Simulation summary

r2SCAN gives a Si dangling bond (backed by two Si and one Ge) with added H near the interface of HfO2/SiO2 on Si0.5Ge0.5(001) strained to Si (0.6 Å into the Si0.5Ge0.5 from interface 4, the lower (001) face of Si0.5Ge0.5 against SiO2) (remark: one site in one model; shallow levels aren't counted; a lower structure may be missing) a thermodynamically stable charge state for all Fermi levels in the Si0.5Ge0.5 gap of 0.00 e.